When solid Mo(C5Me5)(CH2SiMe3)O2 (CH2SiMe3 has SMILES C[Si](C)(C)[CH2-]) (molecular crystal, space group Pnma, 4 formula units per primitive cell, hypothetical packing copied from the W analogue) is calculated with r2SCAN+rVV10//rev-vdW-DF2 (remark: the same calculation in rev-vdW-DF2 missed its lab check on differences between like compounds), the static sublimation energy (no vibrations) is 129.0 kJ/mol and the sublimation enthalpy at 298 K (estimated as the static energy minus 2RT) is 124.0 kJ/mol.